Q: What does DFT (r2SCAN) give for amorphous In-Si oxide (In:Si = 14:1) (remark: a learned potential made the glass; not checked against measurements)?
A: The fraction of Si with CN = 4 is 92 % and the fraction of Si with CN = 5 is 8 %.